{"compound": "Si(111) with an overlayer of SiO2", "system": "Si atom (bonded to 3 O at 1.62 to 1.64 Å and 1 Si at 2.38 Å; 1.4 Å from the defect's centre; 3.7 Å into the amorphous SiO2 from the interface) at an O vacancy (charge 0; 5.1 Å into the amorphous SiO2 from the interface) in a stack", "method": "PBEsol ΔSCF on HSE06 geometries", "remark": "atoms' shifts narrowly missed their lab check; one small model of the interface; the frozen core made Si's shifts 12% too large in test molecules; includes this model's interface dipole", "Si 2p core-level shift relative to the mean binding energy inside defect-free Si [eV]": 2.86, "initial-state contribution to the Si 2p core-level shift relative to the mean line position inside the defect-free Si [eV]": 1.08, "final-state contribution to the Si 2p core-level shift relative to the mean line inside defect-free Si [eV]": 1.78}